First-principles data

formula; symmetry; method; E_f [eV/atom]
monoclinic intermetallic CaGa₇; C2/m; r²SCAN; -0.12
tetragonal Sr₂CuO₂Br₂; I4/mmm; r2SCAN+U+rVV10; -2.25
tetragonal zirconium nickel rhodium silicide Zr₂Ni₃RhSi₄; P-4m2; r²SCAN; -0.89
hexagonal yttrium palladium aluminum germanide Y₃PdAl₃Ge₂; P-62m; r²SCAN; -0.89